Simulation summary

LiWIn26P26 (space group F-43m) / DFT (r2SCAN) / net moment: 0.00 μB/atom
alpha-AlNaO₂ / hybrid DFT (HSE06) / net moment: 0.00 μB/atom
Al₆Ca₂SrC₆ (space group P-31m) / DFT (r2SCAN) / net moment: 0.00 μB/atom
Mg₆Ca₁₂Sb₄As₂S₉ (space group C2/m) / r²SCAN+rVV10 / net moment: 0.00 μB/atom
SnNi₃As (space group Pnma) / DFT (r2SCAN) / net moment: 0.00 μB/atom
Ir₃ZrB₄ (space group P6₃/m) / DFT (r2SCAN) / net moment: 0.00 μB/atom
Sr2MgRuSi2 (space group P4/nmm) / DFT (r2SCAN) / net moment: 0.00 μB/atom
MoAlGa₆In₈F₃₂ (space group P2/m) / DFT (r2SCAN) (remark: the magnetic order is undecided) / net moment: 0.06 μB/atom
Mo₂Ge₃Si (space group P4mm) / DFT (r2SCAN) / net moment: 0.00 μB/atom
Zr2OsIrSb2 (space group P-4m2) / DFT (r2SCAN) / net moment: 0.00 μB/atom
corundum-type Ir₂O₃ / DFT (r2SCAN) / net moment: 0.00 μB/atom
Fe₂Mn₈V₉ (space group R-3m) / DFT (r2SCAN) / net moment: 0.26 μB/atom
Cd16PdTe15 (space group I-43m) / DFT (r2SCAN) / net moment: 0.00 μB/atom
Ni3IrPt6B (space group Cmcm) / DFT (r2SCAN) / net moment: 0.43 μB/atom
CaNaSbO₄ (space group P4₁22) / DFT (r2SCAN) / net moment: 0.00 μB/atom
Ti₃K₂Te₄ (space group C2/m) / r²SCAN+rVV10 (remark: the magnetic order is undecided) / net moment: 0.00 μB/atom
ZnB₁₂N₂ (space group R-3m) / DFT (r2SCAN) / net moment: 0.00 μB/atom
Ba2Fe2O5 (space group Cccm) / r²SCAN+U / net moment: 0.00 μB/atom
CuYBaTe₃ (space group Cmcm) / r²SCAN+rVV10 / net moment: 0.00 μB/atom
Ni₂Na₂C₆O₁₅ (space group R-3c) / r²SCAN+U (remark: the magnetic order is undecided) / net moment: 0.00 μB/atom
Ti2NbOs2Au2 (space group I4/mmm) / DFT (r2SCAN) / net moment: 0.00 μB/atom
HfTiO4 (space group P-1) / hybrid DFT (HSE06) / net moment: 0.00 μB/atom
Fe4Co5 (space group I4/mmm) / DFT (r2SCAN) / net moment: 2.30 μB/atom
AlLa₄N₅ (space group Cmc2₁) / r²SCAN+rVV10 / net moment: 0.00 μB/atom
Nb₄TiHf₂C₅ (space group P-1) / DFT (r2SCAN) / net moment: 0.00 μB/atom
Y2WN2 (space group P4/nmm) / DFT (r2SCAN) / net moment: 0.00 μB/atom
BiIn3S6 (space group C2/m) / r²SCAN+rVV10 / net moment: 0.00 μB/atom
W₃Pt₂O₁₂ (space group Cmm2) / DFT (r2SCAN) / net moment: 0.00 μB/atom
W₄Ge (space group P4/nmm) / DFT (r2SCAN) / net moment: 0.00 μB/atom
AlGaO₃ (space group R32) / hybrid DFT (HSE06) / net moment: 0.00 μB/atom
Cu₂MgSi₂ (space group I4/mmm) / DFT (PBEsol) / net moment: 0.00 μB/atom
NiHfF7 (space group P21) / r²SCAN+rVV10 / net moment: 0.11 μB/atom